first transition state in the aqueous cleavage of the Si-N bond of Si(OPO(OH)2)(OH)2-NHSiH3 (a cluster model of nitride in phosphoric acid) by water (helped by NH3), 3 further explicit waters, etchant at 1 mol/L, associative path; at this point: Si-O forms and H transfer
functional: ωB97M-V/SMD//B3LYP-D4
Wiberg bond index (WBI) for the Si-N bond to the departing group: 0.51
IAO net charge q(Si) of the central atom: 1.89 e
net atomic charge of the leaving N from IAO population analysis: -0.94 e
Wiberg bond index (WBI) for the incipient Si–O bond: 0.17

INT2, aqueous Si–N bond cleavage of silicon nitride cluster Si(OH)3–NHSiH3 by F⁻, 4 further explicit waters, etchant at 1 mol/L, associative path; at this point: adduct
functional: ωB97M-V/SMD//B3LYP-D4
Wiberg bond index (WBI) for the Si-N bond to the departing group: 0.40
IAO net charge q(Si) of the central atom: 1.89 e
net atomic charge of the leaving N from IAO population analysis: -0.94 e
WBI of the newly formed Si–F bond: 0.50

TS2 of the aqueous Si(CH3)2(NH2)-NHSiH3 + H2O reaction (Si–N cleavage, cluster model of SiCN), 3 further explicit waters, in pure water, associative path; at this point: Si-N breaks and 2 H transfers
functional: ωB97M-V/SMD//B3LYP-D4
Wiberg bond index (WBI) for the Si-N bond to the departing group: 0.48
IAO net charge q(Si) of the central atom: 1.59 e
net atomic charge of the leaving N from IAO population analysis: -1.05 e

the third intermediate in the aqueous cleavage of the Si-N bond of Si(NHSiH3)2F-NHSiH3 (a cluster model of silicon nitride) by water (helped by acetic acid), 3 further explicit waters, etchant at 1 mol/L, associative path; at this point: adduct
functional: ωB97M-V/SMD//B3LYP-D4
Wiberg bond index (WBI) for the Si-N bond to the departing group: 0.41
IAO net charge q(Si) of the central atom: 1.78 e
net atomic charge of the leaving N from IAO population analysis: -0.94 e
WBI of the newly formed Si–O bond: 0.67

first intermediate in the aqueous cleavage of the Si-N bond of Si(NH2)2(OH)-NH2 (a cluster model of silicon nitride) by OH⁻ with N(CH3)4⁺, 3 further explicit waters, etchant at 1 mol/L, its parts already together, associative path; at this point: adduct
functional: ωB97M-V/SMD//B3LYP-D4
Wiberg bond index (WBI) for the Si-N bond to the departing group: 0.72
IAO net charge q(Si) of the central atom: 1.73 e
net atomic charge of the leaving N from IAO population analysis: -1.01 e

second transition state in the aqueous cleavage of the Si-N bond of Si(NH2)3-N(SiH3)2 (a cluster model of silicon nitride) by water (helped by acetic acid), 3 further explicit waters, etchant at 1 mol/L, associative path; at this point: H transfer
functional: ωB97M-V/SMD//B3LYP-D4
Wiberg bond index (WBI) for the Si-N bond to the departing group: 0.66
IAO net charge q(Si) of the central atom: 1.70 e
net atomic charge of the leaving N from IAO population analysis: -1.33 e

Int-1 in the H3O⁺-assisted cleavage by H3PO4 of the Si-N bond of Si(NHSiH3)2(NH2)-NHSiH3, a cluster model of SiN, in aqueous solution, 3 further explicit waters, etchant at 1 mol/L, its parts already together, associative path; at this point: adduct
functional: ωB97M-V/SMD//B3LYP-D4
Wiberg bond index (WBI) for the Si-N bond to the departing group: 0.72
IAO net charge q(Si) of the central atom: 1.71 e
net atomic charge of the leaving N from IAO population analysis: -1.16 e
WBI of the newly formed Si–O bond: 0.40

second transition state (TS2) on the pathway in which OH⁻ attacks SiF3-NHBH2 (a cluster representing SiBN) in water and breaks its Si–N bond, 3 further explicit waters, etchant at 1 mol/L, associative path; at this point: Si-N breaks and 2 H transfers
functional: ωB97M-V/SMD//B3LYP-D4
Wiberg bond index (WBI) for the Si-N bond to the departing group: 0.42
IAO net charge q(Si) of the central atom: 2.00 e
net atomic charge of the leaving N from IAO population analysis: -0.90 e

first transition state (TS1) for breaking the Si-N bond of the Si3N4 model cluster Si(OH)3-NHSiH3 with H3PO4 in water, 6 further explicit waters, etchant at 1 mol/L, associative path; at this point: Si-O forms
functional: ωB97M-V/SMD//B3LYP-D4
Wiberg bond index (WBI) for the Si-N bond to the departing group: 0.52
IAO net charge q(Si) of the central atom: 1.86 e
net atomic charge of the leaving N from IAO population analysis: -0.95 e
Wiberg bond index (WBI) for the incipient Si–O bond: 0.21

first reaction intermediate as water cleaves the Si-N bond of Si(OH)3-NHSi(NH2)3 (a Si₃N₄ cluster model) in aqueous solution, 3 further explicit waters, in pure water, associative path; at this point: adduct
functional: ωB97M-V/SMD//B3LYP-D4
Wiberg bond index (WBI) for the Si-N bond to the departing group: 0.70
IAO net charge q(Si) of the central atom: 1.82 e
net atomic charge of the leaving N from IAO population analysis: -1.19 e

third intermediate in the aqueous cleavage of the Si-N bond of Si(CH3)(NH2)2-NHSiH3 (a cluster model of SiCN) by HF2⁻ with NH4⁺, 3 further explicit waters, etchant at 1 mol/L, its parts already together, associative path; at this point: adduct
functional: ωB97M-V/SMD//B3LYP-D4
Wiberg bond index (WBI) for the Si-N bond to the departing group: 0.61
IAO net charge q(Si) of the central atom: 1.72 e
net atomic charge of the leaving N from IAO population analysis: -1.16 e

the first transition state in the aqueous cleavage of the Si-N bond of Si(NHSiH3)2(NH2)-NH2 (a cluster model of silicon nitride) by H2F3⁻, 3 further explicit waters, etchant at 1 mol/L, associative path; at this point: Si-F forms
functional: ωB97M-V/SMD//B3LYP-D4
Wiberg bond index (WBI) for the Si-N bond to the departing group: 0.55
IAO net charge q(Si) of the central atom: 1.76 e
net atomic charge of the leaving N from IAO population analysis: -0.78 e
Wiberg bond index (WBI) for the incipient Si–F bond: 0.12

third intermediate in breaking the Si-N bond of the SiCN model cluster SiF3-N(CH3)SiH3 with HF in water, 3 further explicit waters, etchant at 1 mol/L, associative path; at this point: adduct
functional: ωB97M-V/SMD//B3LYP-D4
Wiberg bond index (WBI) for the Si-N bond to the departing group: 0.43
IAO net charge q(Si) of the central atom: 1.97 e
net atomic charge of the leaving N from IAO population analysis: -0.78 e
WBI of the newly formed Si–O bond: 0.41

first transition state in the aqueous cleavage of the Si-N bond of Si(NHSiH3)(OH)2-NHSiH3 (a cluster model of silicon nitride) by F⁻ with NH4⁺, 3 further explicit waters, etchant at 1 mol/L, its parts already together, associative path; at this point: Si-F forms
functional: ωB97M-V/SMD//B3LYP-D4
Wiberg bond index (WBI) for the Si-N bond to the departing group: 0.76
IAO net charge q(Si) of the central atom: 1.82 e
net atomic charge of the leaving N from IAO population analysis: -1.19 e
Wiberg bond index (WBI) for the incipient Si–F bond: 0.17

intermediate 3 for the H2PO4⁻-mediated scission of the Si–N bond in Si(NHSiH3)(NH2)2–NHSiH3 (model cluster for SiNₓ) in water, 3 further explicit waters, etchant at 1 mol/L, associative path; at this point: adduct
functional: ωB97M-V/SMD//B3LYP-D4
Wiberg bond index (WBI) for the Si-N bond to the departing group: 0.41
IAO net charge q(Si) of the central atom: 1.73 e
net atomic charge of the leaving N from IAO population analysis: -0.94 e
WBI of the newly formed Si–O bond: 0.70

second Si–N cleavage intermediate of Si(NH2)F2-N(SiH3)2 (SiN_x cluster model) in water with H2F3⁻ as the attacking species, 3 further explicit waters, etchant at 1 mol/L, associative path; at this point: adduct
functional: ωB97M-V/SMD//B3LYP-D4
Wiberg bond index (WBI) for the Si-N bond to the departing group: 0.77
IAO net charge q(Si) of the central atom: 1.95 e
net atomic charge of the leaving N from IAO population analysis: -1.32 e

the intermediate in the aqueous cleavage of the Si-N bond of Si(OH)3-NHSiH3 (a cluster model of silicon nitride) by OH⁻, no further explicit waters, etchant at 1 mol/L, associative path; at this point: adduct
functional: ωB97M-V/SMD//B3LYP-D4
Wiberg bond index (WBI) for the Si-N bond to the departing group: 0.71
IAO net charge q(Si) of the central atom: 1.82 e
net atomic charge of the leaving N from IAO population analysis: -1.19 e

second transition state for breaking the Si-N bond between Si(NHSiH3)(OH)2 and NHSiH3 by HF plus HCl in water, in a cluster model of silicon nitride, 3 further explicit waters, etchant at 1 mol/L, its parts already together, associative path; at this point: Si-N breaks
functional: ωB97M-V/SMD//B3LYP-D4
Wiberg bond index (WBI) for the Si-N bond to the departing group: 0.14
IAO net charge q(Si) of the central atom: 1.91 e
net atomic charge of the leaving N from IAO population analysis: -1.00 e

aqueous SiF2-NH in the ring SiF2NH(SiH2NH), before any attack on the bond shown by the dash
functional: ωB97M-V/SMD//B3LYP-D4
Wiberg bond index (WBI) for the Si-N bond to the departing group: 0.81
IAO net charge q(Si) of the central atom: 1.96 e
net atomic charge of the leaving N from IAO population analysis: -1.22 e
energy of the highest occupied molecular orbital: -9.941 eV
LUMO energy level (E_LUMO, potentially a diffuse state): 0.866 eV